At the r2SCAN level, the rubidium uranium zirconium oxide Rb2U3ZrO12 (R-3m) shows a hole mass (in the ab plane) of 8.4 m_e and a hole mass (along c) of 1.1 m_e. At the r2SCAN level, Sc2O2Se (P63/mmc) shows a hole mass (in the ab plane) of 0.55 m_e and a hole mass (along c) of 3.5 m_e. According to r²SCAN+rVV10, the actinium palladium bromide AcPdBr (P-3m1) has a hole mass (in the ab plane) of 0.58 m_e and a hole mass (along c) of 9.3 m_e. According to r²SCAN+rVV10, C12H18N4NiO3 (P-1) has a hole mass (at 13° from [011]) of 48 m_e. At the r2SCAN level, Ti2O(AsO4)2·H2O (C2) shows a hole mass (along a) of 3.2 m_e, a hole mass (along b) of 3.6 m_e and a hole mass (normal to the ab plane) of 7.8 m_e. According to r²SCAN+U, the magnesium iron neptunium oxide MgFeNpO6 (P-31c) has a hole mass (in the ab plane) of 5.4 m_e and a hole mass (along c) of 4.4 m_e. According to r²SCAN+rVV10, Gd3CI3 (P21/m) has a hole mass (along b) of 0.23 m_e, a hole mass (at 3° from a) of 4.4 m_e and a hole mass (at 3° from the normal to the ab plane) of 7.5 m_e. At the r2SCAN level, K2RuO4 (Pnma) shows a hole mass (along b) of 38 m_e. At the r²SCAN+rVV10 level, Cs3Sn2GeBr9 (P-3m1) shows a hole mass (in the ab plane) of 0.055 m_e and a hole mass (along c) of 0.056 m_e. According to r2SCAN, the sodium protactinium neptunium oxide NaPaNp2O8 (C2) has a hole mass (at 20° from the normal to the bc plane) of 10 m_e, a hole mass (along b) of 11 m_e and a hole mass (at 20° from c) of 18 m_e. At the r²SCAN+rVV10 level, C38H34Br2P2Pd (P-1) shows a hole mass (at 25° from [1−1−1]) of 31 m_e and a hole mass (at 19° from [1−11]) of 34 m_e. At the r2SCAN level, the potassium sodium neptunium oxide K3NaNp2O9 (P-3m1) shows a hole mass (in the ab plane) of 5.4 m_e and a hole mass (along c) of 1.9 m_e. According to r2SCAN, G-Pr2Si2O7 has a hole mass (at 32° from the normal to the bc plane) of 6.4 m_e, a hole mass (along b) of 7.2 m_e and a hole mass (at 15° from [10−1]) of 22 m_e. At the r²SCAN+U level, Na5CoO5C (P2) shows a hole mass (along a) of 7.0 m_e. At the r²SCAN+rVV10 level, Cs2SiCl5F (I4mm) shows a hole mass (in the ab plane) of 1.5 m_e. At the r2SCAN level, chopinite Mg3(PO4)2 (P21/c) shows a hole mass (at 8° from the normal to the bc plane) of 3.3 m_e, a hole mass (at 8° from c) of 15 m_e and a hole mass (along b) of 28 m_e. According to r2SCAN, the lanthanum actinium aluminum oxide LaAc3Al4O12 (R-3m) has a hole mass (in the ab plane) of 1.7 m_e and a hole mass (along c) of 2.0 m_e. According to r2SCAN, OsNaTeO6 (P312) has a hole mass (in the ab plane) of 2.5 m_e. At the r²SCAN+rVV10 level, La5As4N (I4) shows a hole mass (in the ab plane) of 0.36 m_e and a hole mass (along c) of 1.5 m_e. At the r²SCAN+rVV10 level, the cesium potassium indium chloride CsKIn2Cl4 (P2/m) shows a hole mass (along b) of 1.7 m_e, a hole mass (at 7° from a) of 2.6 m_e and a hole mass (at 7° from the normal to the ab plane) of 2.7 m_e. According to r²SCAN+rVV10, KC6O3NH2Cl2 (P-1) has a hole mass (at 21° from a) of 1.1 m_e and a hole mass (at 3° from [1−10]) of 2.3 m_e. According to r2SCAN, NbCu2LaBa2O8 (I4/mcm) has a hole mass (in the ab plane) of 0.43 m_e. According to r²SCAN+rVV10, C12H8CuN5S2 (P-1) has a hole mass (at 9° from a) of 4.9 m_e and a hole mass (at 13° from [1−11]) of 11 m_e. According to r²SCAN+U+rVV10, the rubidium scandium vanadium bromide RbScVBr6 (P-31c) has a hole mass (in the ab plane) of 37 m_e.